First-principles data

HSE06+SOC gives tetragonal SrBiS2F in P4/nmm a undoped carriers of each sign (300 K) of 6.4e+13 per cm³.
DFT (r2SCAN) predicts that orthorhombic CePt4P2 in Pnma has a lowest plasmon of 15.87 eV and a width of hyperbolic range of 0.07 eV.
r2SCAN+rVV10 with HSE06 band edges gives cubic yttrium oxide (110) deposited on cubic cesium lead bromide (110) (remark: this method missed its lab check) a conduction offset (film less substrate) of 2.34 eV.
HSE06+SOC predicts that conduction-band electrons in orthorhombic RuSbAs in Pmn2_1 has a Seebeck coefficient at 900 K (doping 1e+18 per cm³) of -52 μV/K.
r2SCAN+U gives triclinic Cr2WF8 in P-1 a rms displacement at 298 K (Cr, a) of 0.078 Å, a rms displacement at 298 K (Cr, b) of 0.117 Å, a rms displacement at 298 K (Cr, c) of 0.099 Å, a rms displacement at 298 K (W, a) of 0.089 Å, a rms displacement at 298 K (W, b) of 0.098 Å and a rms displacement at 298 K (W, c) of 0.088 Å.
r2SCAN+rVV10 predicts that stannite Cu2HgGeTe4 has a field gradient Vzz (Hg) of 3.54 ×10²¹ V/m² and a field gradient's asymmetry (Hg) of 0.00.
DFT (r2SCAN) predicts that monoclinic La2MgIr2 in C2/c has a field gradient Vzz (Ir) of -32.4 ×10²¹ V/m², a field gradient's asymmetry (Ir) of 0.57, a quadrupole coupling size (Ir) of 640 MHz and a highest NQR line (Ir) of 337 MHz.
DFT (r2SCAN) gives monoclinic SmMoO4Cl in C2/m a rms displacement at 298 K (O, a) of 0.118 Å, a rms displacement at 298 K (O, b) of 0.137 Å, a rms displacement at 298 K (O, c) of 0.117 Å, a rms displacement at 298 K (Cl, a) of 0.099 Å, a rms displacement at 298 K (Cl, b) of 0.209 Å and a rms displacement at 298 K (Cl, c) of 0.102 Å.
HSE06+SOC gives conduction-band electrons in hexagonal Sr2CuZn2P3 in P6_3/mmc a highest power factor over relaxation time (with a coefficient of at least 100 microvolt per K, 300 K) of 15 ×10¹⁰ W/(m K² s).
HSE06+SOC gives holes in SnAs4Se7 in P-3m1 a Seebeck coefficient at 600 K (doping 1e+21 per cm³) of 71 μV/K.
hybrid DFT (HSE06) gives monoclinic Li2NiRhO4 in P2/m a calculated band gap of 0.26 eV.
r2SCAN+rVV10 predicts that the 197Au Mössbauer spectrum of Y6AuBr10 in P-1 has a quadrupole splitting (Au) of -0.42 mm/s, a field gradient Vzz (Au) of -3.87 ×10²¹ V/m² and a field gradient's asymmetry (Au) of 0.27.
DFT (r2SCAN) gives tetragonal SrAg3Au in I4mm a quadrupole coupling size (Au) of 365 MHz and a highest NQR line (Au) of 183 MHz.
hybrid DFT (HSE06) predicts that trigonal Ac3Ga6O14 in P321 has a calculated band gap of 0.16 eV.
DFT (r2SCAN) predicts that Ir-193 Mossbauer data on cubic Ti6IrSn in Pm-3 has a quadrupole splitting (Ir) of 0.01 mm/s, a field gradient Vzz (Ir) of 0.035 ×10²¹ V/m² and a field gradient's asymmetry (Ir) of 0.00.
r2SCAN+rVV10 and r2SCAN gives monoclinic Ag2In2TeS3 in C2 a hole polaron mass of 0.52 m_e.
r2SCAN with HSE06 band edges predicts that C on O's site in Y2Mo4O15 in P21/c (site 4e at 0.26 0.64 0.38, in the growth that favours it most) (remark: further charges may be stable) has a formation energy with Fermi level at valence band top (charge +3) of -1.76 eV.
DFT (r2SCAN) predicts that hexagonal La3Mg3Ir2Au in P-62m has a field gradient Vzz (Ir) of 17.3 ×10²¹ V/m², a field gradient's asymmetry (Ir) of 0.00, a quadrupole coupling size (Ir) of 341 MHz and a highest NQR line (Ir) of 170 MHz.
r2SCAN+SOC gives monoclinic Ca2CrZrO6 in P2_1/c an orbital moments (spins along [1 0 0.72], Cr) of -0.041 μB and an orbital moments (spins along [4 0 −1], Cr) of -0.030 μB.
DFT (r2SCAN) predicts that monoclinic KVO2(SeO4)·3H2O in P2_1 has a rms displacement along one axis at 0 K (K) of 0.068 Å, a rms displacement along one axis at 0 K (V) of 0.045 Å, a rms displacement along one axis at 0 K (H) of 0.144 Å, a rms displacement along one axis at 0 K (Se) of 0.040 Å and a rms displacement along one axis at 0 K (O) of 0.070 Å.
r2SCAN+rVV10 with HSE06 band edges gives monoclinic Co2Al9(101) on top of trigonal GST(0001) (remark: this method failed a lab check: a barrier's change between two metals on one substrate) an electron barrier of -0.01 eV.
DFT (r2SCAN) predicts that orthorhombic Y3RhIr2InSn2 in Amm2 has a field gradient Vzz (Ir) of 38.1 ×10²¹ V/m², a field gradient's asymmetry (Ir) of 0.25, a quadrupole coupling size (Ir) of 751 MHz and a highest NQR line (Ir) of 379 MHz.
DFT (r2SCAN) predicts that tetragonal IrZn3 in I4/mmm has a field gradient Vzz (Ir) of -3.12 ×10²¹ V/m², a field gradient's asymmetry (Ir) of 0.00, a quadrupole coupling size (Ir) of 61.6 MHz and a highest NQR line (Ir) of 30.8 MHz.
r2SCAN+SOC gives electrons in Sb2TeSe2 in R-3m (remark: The undoped crystal's own electrons and holes change the coefficient by 10 μV/K or more up to 10¹⁸ per cm³ at 600 K and up to 10¹⁹ at 900 K, and the second set's often at heavier doping and lower temperature too. Those values hang on the gap, and on giving electrons and holes the same relaxation time. r2SCAN usually makes a gap too narrow. HSE06 gives these bands a gap of 0.50 eV) a Seebeck coefficient at 300 K (doping 1e+19 per cm³) of -212 μV/K and a Seebeck coefficient at 300 K (doping 1e+20 per cm³) of -90 μV/K.